Calculated properties

- CdAl2SiP4 (Pmn21), (010) surface: r2SCAN+rVV10 ionization potential (IP) 5.92 eV
- Mo6Cd7C4O4 (P-3m1), (0001) surface: r2SCAN E_surf 0.23 J m⁻²
- PaMnGe (Pnma): r2SCAN bulk modulus 100 GPa
- CrSi2 (I4/mmm), (101) surface, no spin: r2SCAN E_surf 2.47 J m⁻²
- Ti2NS2 (R-3m): r2SCAN modulus of rigidity (G) 36 GPa, elastic modulus (E) 88 GPa
- Ag2MnSiO4 (Pmn21): r2SCAN+rVV10 enthalpy of formation -1.68 eV atom⁻¹
- L12 Cu3Au, (111) surface: r2SCAN WF 4.89 eV
- Be3TaN3 (P-6m2), (0001) surface: r2SCAN (remark: may be polar) E_surf 2.30 J m⁻²